1. PdNiCu2 [R-3m, no. 166], (10-10) facet, 6.7 Å thin film: DFT-PBEsol magnetization M 0.11 μ_B/atom
2. Ir5Co [P-62m]: rMS-RPBEl (remark: not the ground state) magnetization M 0.37 μ_B/atom